Calculated properties

dielectric-dependent PBE0 run on single-layer WS₂/amorphous Al₀.₆Si₀.₄O₁.₇ interface (remark: a learned potential made the glass; this method failed its lab check) finished: theoretical insulator gap = 8.139 eV
r2SCAN+rVV10 run on P42/mnm MgF2(100) on Im-3m W(110) (remark: an idealized interface; this method failed its lab check) finished: inverse interface capacitance with relaxed ions = -1.9 m²/F, added equivalent oxide thickness with relaxed ions = -0.7 Å